rhombohedral MoS2, Rh on the Mo site
functional: r²SCAN+rVV10 with HSE06 band edges
remark: less sure for a partly filled d or f shell; a charge may not be stable
E(-/2-) - E_VBM: 1.35 eV
E_CBM - E(-/2-): 0.07 eV

bilayer CdI2 at 0° twist with the stacking sequence AbC AbC, anion positions in capital letters, lowest atomic plane first
functional: rev-vdW-DF2
remark: not checked against measurements; sensitive to the choice of valence shells
perpendicular distance between facing atomic planes of neighbouring layers: 3.412 Å

cubic Y2O3, vacant Y site neighboring Fe on the Y site, lowest-energy structure on the migration pathway
functional: PBEsol
remark: a rival form or path lies close; not checked against measurements
relaxation volume in charge state -3 with the Fermi level at the valence band maximum: 4.5 Å^3
relaxation volume (charge state -3, electron reservoir at the CBM): -7.8 Å^3

GaAl3P4 [P-43m], interstitial Cl, an ordered alloy
functional: HSE06
remark: a lower state may be missing; this method missed its lab check
most positive stable charge: 1 e
minimum stable charge state: -1 e

hexagonal WC [No. 187], freestanding 0.71 nm (0001) film, 5 atomic planes, W termination on each side, ordered N adsorption on the top surface at 6.8 atoms nm⁻²
functional: RPBE on rescaled r²SCAN geometries
remark: this method missed its lab check on elements' work functions
average work function of the top and bottom surfaces: 5.27 eV

bare Co(0001), Si atom (in BrSi; bonded to Br, and to 4 Co of the surface) of reacted SiBr4 (split into BrSi (on Co) and 3 × Br (on Co)), coverage 1.19 per nm²
functional: RPBE ΔSCF on r²SCAN+rVV10 geometries
remark: not checked against measurements; other products may be lower
XPS chemical shift of Si 2p3/2 vs. Si bonded to 4 Br in SiBr4(g) (adsorbate-free surface work function added): -4.93 eV

Ge(111):H, one H on each top Ge atom, after substituting Cl for 7.2 H per nm², removal of one surface atom as GeCl2(g), cell area 1.25 nm²
functional: RPBE//r²SCAN+rVV10
remark: not checked against measurements; an upper bound
ΔE_rem (minimum over sites found, any ligands supplied by the surface): 1.58 eV

an adlayer of atomic Ru on Al/Ru-terminated RuAl(110), 1.01 nm² cell
functional: rev-vdW-DF2
work function at a coverage of 1.0 per nm²: 4.67 eV
mean Bader partial charge summed over each adsorbate, at 1.0 adsorbates per square nanometer: -0.73 e
work function at a coverage of 15.8 per nm²: 5.31 eV
mean Bader partial charge summed over each adsorbate, at 15.8 adsorbates per square nanometer: -0.27 e
work function at a coverage of 16.8 per nm²: 5.03 eV
mean Bader partial charge summed over each adsorbate, at 16.8 adsorbates per square nanometer: -0.25 e

F-terminated Si(100)-(2×1) (one F per dimer atom), intact adsorbed Ta(NMe2)5, surface coverage 0.85 nm⁻²
functional: r²SCAN on r²SCAN+rVV10 geometries
remark: at best metastable, as a reacted form is lower
vacuum-level shift upon adsorption (vs. the adsorbate-free surface): -1.87 eV

Gd/F co-substituted polar orthorhombic Hf0.5Zr0.5O2, Gd at 12.5% of the cation sublattice and F at 6.25% of the anion sublattice, fully relaxed, single Hf14Zr14Gd4O60F4 SQS
functional: PBEsol
remark: not checked against measurements; 4f levels left out
theoretical VBM–CBM gap (counting any defect levels): 4.02 eV

(Sc, P):Hf0.5Zr0.5O2, antipolar orthorhombic Pbca, Sc/(all cations) = 3.12%, P/(all cations) = 3.12%, fully relaxed, single Hf15Zr15ScPO64 SQS
functional: PBEsol
remark: not checked against measurements
min(apc, bpc, cpc): 5.004 Å
intermediate pseudocubic lattice constant: 5.073 Å
max(apc, bpc, cpc): 5.243 Å

tetragonal SrTiO3 [No. 140], Re on the Ti site, charge +3, atom: Ti with 6 O at 1.92 to 2.00 Å, 5.5 Å from the defect
functional: r²SCAN ΔSCF
remark: such values missed their lab check, which had only other elements
Ti 2p binding energy shift with respect to the pristine bulk: 0.10 eV
initial-state contribution to the Ti 2p core-level shift relative to the perfect crystal: 0.07 eV
final-state contribution to the Ti 2p core-level shift relative to the perfect crystal: 0.03 eV

NH2* on CH2CHCH2-precovered Mo(321), 2.7 CH2CHCH2 nm⁻², A = 1.11 nm²
functional: optB88-vdW//rev-vdW-DF2
remark: the same calculation in rev-vdW-DF2 missed its lab check on clean surfaces
formation energy ΔEf with respect to gaseous NH3 and H2: -1.36 eV
weakening of adsorption relative to the clean surface (positive if weaker): 0.38 eV

H/Ge(001)-(2×1), reaction GeH4(g) + H* → GeH3* + H2(g) (exchange with a surface group; the molecule's Ge atom gives one of its own H atoms to the leaving group, and takes the surface's) at a surface Sn atom next to Ge, surface supercell of 2.56 nm²
functional: ωB97M-V//r²SCAN+rVV10 with a CCSD(T) cluster correction
remark: not checked against measurements; the path's product lies well above the lowest
reverse barrier height with respect to the products in their adsorbed state: 1.30 eV

HfZrO4 [Pc], La on Zr's site next to Ta on Hf's site, polar orthorhombic phase, Hf and Zr in alternate (001) planes, charge 0, atom: O with 1 Ta at 1.93 Å, 1 Hf at 2.24 Å and 1 Zr at 2.28 Å, 1.9 Å from the defect
functional: PBEsol ΔSCF on r²SCAN geometries
remark: such values missed their lab check
oxygen 1s core-electron binding energy minus its value at the same site in the defect-free lattice: 0.39 eV
ΔEB(O 1s) relative to the perfect-crystal O site average: 0.16 eV

amorphous In-Zn oxide (In:Zn = 1:1), In atom (bonded to 5 O at 2.08 to 2.25 Å), defect-free, quenched sample 5
functional: LAK on r²SCAN geometries
remark: such values missed their lab check, which had only other elements; a learned potential made the glass
nuclear quadrupole interaction constant C_Q(¹¹⁵In): -245 MHz

monoclinic Ga2O3, O self-interstitial neighboring In on the Ga site, q = -2, sites: O (3 Ga at 1.84–1.94 Å) and Ga (6 O at 1.94–2.07 Å)
functional: r²SCAN
Bader effective charge of an individual Ga atom at a distance of 2.9 Å from the defect center: 1.95 e
Bader effective charge of an individual Ga atom at a distance of 3.0 Å from the defect center: 1.94 e
Bader effective charge of an individual O atom at a distance of 3.3 Å from the defect center: -1.30 e
Bader effective charge of an individual O atom at a distance of 3.4 Å from the defect center: -1.30 e
Bader effective charge of an individual O atom at a distance of 3.5 Å from the defect center: -1.30 e
Bader effective charge of an individual O atom at a distance of 3.6 Å from the defect center: -1.31 e

bulk AlSb (F-43m) in which 3.12% of the aluminum sites are occupied by cadmium (impurity density 5.4×10²⁰ cm⁻³), ordered neutral dopants, r2SCAN+rVV10 lattice parameters of the pristine host, spin-orbit coupling neglected
functional: TASK on r²SCAN geometries
remark: not checked against measurements
Ev(doped) − Ev(undoped) for the lowest sublevel of the split edge: -0.572 eV
lowest-sublevel spectral weight of the split valence band edge Ev: 8 %
shift of the second-lowest VBM sublevel (doped − undoped): 0.120 eV
spectral weight of the second-lowest VBM-derived level: 90 %

Ga dangling bond back-bonded to three N atoms near the interface of SiO2 on the polar faces of GaN, 0.7 Å into the GaN from interface 1, the Ga face, (0001), of GaN against SiO2, total charge 0, reaction: among the atoms of Ga-H + HF, a step that breaks Ga-H and F-H and forms Ga-F, Ga-H and H-H
functional: RPBE
remark: one path at one site in one model; an end point may not be fully relaxed; the path dips below its end; not checked against measurements
ΔE of the final state (reference: passivated site alone at q = 0 and free HF): -0.04 eV

the reaction Ir(MeCp)(chd)(g) + 9/2 CH3OH(g) → Ir(s) + 6 C2H4(g) + 9/2 HCHO(g), chd: 1,3-cyclohexadiene
functional: ωB97M-V with measured sublimation enthalpies
remark: this method missed its lab check
reaction enthalpy at 298 K: 5.42 eV

α-quartz SiO2(0001) with 9.7 geminal silanols per nm², etch step (*O)2SiF2 + HF(g) + NH3(g) → (*O)SiF3 + *OH + NH3(g) (HF breaking the Si-O back bond, with NH3 as the proton's relay), 1.44 nm² cell
functional: rev-vdW-DF2//r²SCAN+rVV10
remark: r2SCAN+rVV10 missed its lab check on barriers; a barrierless path may exist; a better way to the gas may need less; a higher saddle may lie on the way; the saddle covers only a later part of the step
effective barrier including desorption, defined as the largest rise from any state to a later state: 1.60 eV

monoclinic HfO2 [P21/c], C on O's site next to Lu on Hf's site, charge +2, spin 1/2, on the O site with 3 Hf at a mean 2.08 Å, about C1 symmetry, nucleus: O with 1 C at 1.37 Å, 1 Hf at 2.13 Å and 1 Lu at 2.28 Å, 1.37 Å from the atom with the most spin
functional: DD-PBE0 on HSE06 geometries
¹⁷O hyperfine coupling (Axx + Ayy + Azz)/3: -13.3 MHz
anisotropic ¹⁷O hyperfine coupling constant b (A∥ = a + 2b): -21.4 MHz
¹⁷O CQ: -7.64 MHz
∫(ρ↑ − ρ↓) dV over the atom's Voronoi cell: 0.122 electrons

amorphous ternary oxide containing indium and zinc in a mole ratio of 1 to 5, Zn atom (bonded to 4 O at 1.85 to 2.04 Å), defect-free, melt-quenched sample 3
functional: LAK on r²SCAN geometries
remark: such values missed their lab check; a learned potential made the glass; the sign means little, as η is near 1
QCC C_Q for Zn-67: -23.0 MHz

4H-SiC, interstitial F atom neighboring vanadium on the Si site, 4H polytype, charge +1, spin 1/2, on the quasi-cubic site of Si, about C1 symmetry, nucleus: F with 1 C at 1.44 Å and 1 V at 1.85 Å, part of the defect, 1.85 Å from the atom with the most spin
functional: HSE06
∫(ρ↑ − ρ↓) dV over the atom's Voronoi cell: 0.017 electrons
local p-channel spin population (PAW-sphere projection): 0.001 electrons